With DFT-LDA, we obtain for Sn3Ge8Si (space group P3m1, no. 156) a ΔE_f of 0.08 eV per atom.